First-principles data

Crystal, Symmetry, Theory, Remark, CBM effective mass [mₑ]
Mg3Ge2ZnO6, "Pm, monoclinic", DFT (LDA), -, 0.59
CaS2, "Immm, orthorhombic", TASK, -, 0.35
GaAl5P3Bi3, "Pmm2, orthorhombic", mTASK, -, 0.34
MgCa2TeO6, "C2/m, monoclinic", DFT (LDA), -, 0.52
NiRbAsF6, "P3, trigonal", DFT (PBEsol), doubtful, 8.82
BiSbS2Te, Cm, rVV10, -, 0.55
Zn3Si2GeP6, "C2, monoclinic", r2SCAN+SOC, -, 0.22
ZnNaSeH, "R-3m, rhombohedral", DFT (PBEsol), -, 0.18
GaSeF, "P2_1/m, monoclinic", DFT (LDA), -, 0.36
SnCdHgZnS4, Pm, BEEF-vdW, -, 0.55
Hg2Zn2SSeTe2, "Cmm2, orthorhombic", DFT (r2SCAN), doubtful: the gap is so narrow that the bands may be inverted, 0.04
VIn3O4Cl4, Fmm2, HSE06+D3(BJ), doubtful, 3.17
Au5AgFr2S4, "P-1, triclinic", DFT (PBEsol), -, 0.33
ZnRbSb, "P-6m2, hexagonal", DFT (PBEsol), -, 0.05
CaSrNCl, "P-6m2, hexagonal", DFT (PBEsol), -, 0.70
BaSrSi, F-43m, DFT (r2SCAN), -, 1.14
Cd3ZnSSe2Te, "Amm2, orthorhombic", DFT (r2SCAN), -, 0.10
Pb3SeO4I2, Amm2, DFT (PBEsol), doubtful: two programs disagree under PBEsol, 0.55
AuNa2Br, "Fm-3m, cubic", HSEsol, -, 0.24
In2Ga3P4Sb, "Cm, monoclinic", hybrid DFT (HSE06), -, 0.09
AsPO2F6, "P-1, triclinic", PBEsol+D3(BJ), -, 1.56
Zn2LiNaK2O4, "Cm, monoclinic", DFT (r2SCAN), -, 0.36
La8Se3S9, "Pm, monoclinic", DFT (r2SCAN), -, 0.49
RbICl2, R-3m, DFT (PBEsol), -, 0.89
AlHg2CuTe4, "I-4, tetragonal", r2SCAN+D3(BJ)-ATM, -, 0.05
TiSi3C4, "R3m, rhombohedral", OFR2, -, 0.87
GaB3As3Bi, "P3m1, trigonal", MS1, doubtful: the gap is so narrow that the bands may be inverted, 0.30
ZrLiNO, "P-6m2, hexagonal", DFT (r2SCAN), -, 0.51
Al2ScCNO, "R-3m, rhombohedral", r2SCAN+rVV10, -, 0.84
Ba2GeO4, "Ama2, orthorhombic", r2SCAN+D3(BJ)-ATM, -, 0.41
MgZnSn2O6, Imm2, r2SCAN+D3(BJ), -, 0.31
GaInSSe, "Cm, monoclinic", rev-vdW-DF2, -, 0.23